First-principles data

r²SCAN on HSE06 geometries gives the As_O defect in monoclinic hafnium oxide (charge 0, spin 1/2, on the O site with 3 Hf at a mean 2.08 Å, about C1 symmetry, nucleus: Hf with 6 O at 2.06 to 2.28 Å and 1 As at 2.50 Å, 2.5 Å from the atom with the most spin) (remark: this charge is never the stable one; the isotropic part lacks core polarization) an isotropic hyperfine coupling constant of ¹⁷⁷Hf of 87.0 MHz and a ¹⁷⁷Hf dipolar HFC A_dip (A∥ = A_iso + 2A_dip) of 8.14 MHz.